LDA predicts that wurtzite AlN with substitutional Mg on 6.25% of cations, charge-compensated by N vacancies on 2.08% of the N sublattice (stress-free, one Al45Mg3N47 SQS, homogeneous ferroelectric reversal along the path through the layered-hexagonal nonpolar reference) (remark: the same calculation in r2SCAN+rVV10 missed its lab check; real films switch at far lower fields) has an Ec,int from the path's maximum slope, forward direction of 23.3 MV/cm and a homogeneous-switching coercive field from the path's steepest slope, backward of 23.1 MV/cm. PBEsol gives polar Pca2₁ Hf0.75Zr0.25O2 containing Mg on 3.12% of cation sites together with compensating O-site vacancies on 1.56% of O sites (no applied stress, one quasirandom Hf23Zr8MgO63 supercell, single-domain homogeneous reversal by way of the T phase (P4_2/nmc)) (remark: the same calculation in r2SCAN+rVV10 missed its lab check; real films switch at far lower fields) an Ec,int from the path's maximum slope, forward direction of 13.0 MV/cm and a homogeneous-switching coercive field from the path's steepest slope, backward of 11.8 MV/cm. r2SCAN+rVV10 gives polar orthorhombic (Pca21) HfO2 with Ba on 6.25% of the cation sites and W on 6.25% of the cation sites (stress-free, one quasi-random Hf28Ba2W2O64 cell, uniform polarization reversal with the polar and spacer layers swapping roles) (remark: this method missed its lab check; another path to the same state is lower; real films switch at far lower fields) an Ec,int from the path's maximum slope, forward direction of 6.1 MV/cm and a homogeneous-switching coercive field from the path's steepest slope, backward of 9.4 MV/cm. r²SCAN gives Al0.67Sc0.33N (wurtzite), Ca content 4.17% and Ti content 4.17% of cation sites (stress-free, one Al28Sc16Ti2Ca2N48 SQS, homogeneous ferroelectric reversal along the path through the layered-hexagonal nonpolar reference) (remark: the same calculation in r2SCAN+rVV10 missed its lab check; probably an upper bound; real films switch at far lower fields) an Ec,int from the path's maximum slope, forward direction of 11.7 MV/cm and a homogeneous-switching coercive field from the path's steepest slope, backward of 10.9 MV/cm. r²SCAN predicts that polar orthorhombic (Pca21) Hf0.5Zr0.5O2 with Eu on 12.5% of the cation sites and compensating vacancies on 3.12% of the O sites (stress-free, one quasi-random Hf14Zr14Eu4O62 cell, uniform polarization reversal with oxygen crossing the cation planes, through Pbcm) (remark: the same calculation in r2SCAN+rVV10 missed its lab check; real films switch at far lower fields) has an Ec,int from the path's maximum slope, forward direction of 21.2 MV/cm and a homogeneous-switching coercive field from the path's steepest slope, backward of 30.5 MV/cm. r²SCAN gives aluminum-doped wurtzite Zn0.67Mg0.33O (12.5% of the cation sites) with 6.25% compensating cation vacancies (stress-free, one Zn23Mg16Al6O48 SQS, homogeneous ferroelectric reversal along the path through the layered-hexagonal nonpolar reference) (remark: the same calculation in r2SCAN+rVV10 missed its lab check; real films switch at far lower fields) an Ec,int from the path's maximum slope, forward direction of 11.1 MV/cm and a homogeneous-switching coercive field from the path's steepest slope, backward of 10.2 MV/cm. r2SCAN+rVV10 predicts that La/Ta co-substituted Pca2₁ HfO2 (La on 6.25% of cation sites, Ta on 6.25% of cation sites) ((001) layer under equibiaxial strain of 0%, one Hf28La2Ta2O64 special quasi-random cell, domain-wall-free switching with interchange of spacer and polar sublayers) (remark: this method missed its lab check; real films switch at far lower fields) has an Ec,int from the path's maximum slope, forward direction of 13.1 MV/cm and a homogeneous-switching coercive field from the path's steepest slope, backward of 12.7 MV/cm. r2SCAN+rVV10 gives wurtzite AlN with Mg on 8.33% of the cation sites and Zr on 8.33% of the cation sites ((0001) film at 0% biaxial strain, one quasi-random Al40Mg4Zr4N48 cell, uniform polarization reversal through the layered hexagonal structure) (remark: this method missed its lab check; real films switch at far lower fields) an Ec,int from the path's maximum slope, forward direction of 29.3 MV/cm and a homogeneous-switching coercive field from the path's steepest slope, backward of 28.6 MV/cm.